TbCrO4 (#141)
functional: DFT-r2SCAN
largest hopping integral in the frontier d bands: 0.085 eV
energy spread of the frontier d-orbital levels: 0.04 eV
frontier d-band width W: 1.05 eV
dimension of the network formed by the dominant hoppings tij: 3